Calculated properties

With HISS, we obtain for O_i near the SiO2/4H-SiC(11-20) interface (0.0 Å deep in the amorphous SiO2 measured from interface #1, number of Si bonds 3 for charge +2 e and 2 for charge -2 e) (remark: one site in one model; shallow levels aren't counted; includes a wider rearrangement of the stack; the defect moves or rebonds away from this site; its depth differs with its charge) a thermodynamically stable charge state with E_F at the 4H-SiC valence band maximum of 2 e and a stable charge state for E_F at the 4H-SiC conduction band minimum of -2 e.